Simulation summary

Compound & Case & Theory & Remark & ¹⁷O C_Q [MHz] \\
\hline
a-InGaZnO$_4$ (cooling rate 3 K/ps) & O atom (bonded to 1 In and 2 Ga; 3.67 Å from the defect) at an O vacancy (charge +2; the missing O was bonded to 1 In, 1 Ga and 2 Zn; nearest metals Zn at 2.1 Å, Zn at 2.3 Å, In at 2.5 Å, Zn at 3.0 Å and Ga at 3.1 Å) & HSE06 on r2SCAN geometries & such values missed their lab check; a learned potential made the glass; includes a lasting rearrangement of the glass & 5.57 \\